Crystal & System & Theory & Remark & Al 2p3/2 binding energy shift relative to the substrate peak [eV] \\
\hline
hydroxylated α-Al2O3(0001), with 15.3 bridging OH per nm² & Al atom (in C3H9Al, which has no bond to the surface; bonded to 3 C) of the adsorbed product of the step O-SiMe3* + Al2Me6 → O-Al2Me5* + SiMe4 (earlier: SiMe3(NMe2) binds at O-H and loses NMe2 as HNMe2), coverage 0.73 per nm² & HSE06 ΔSCF on r2SCAN+rVV10 geometries & its lab check passed, but had no case like this; the product may have lower forms & -0.21 \\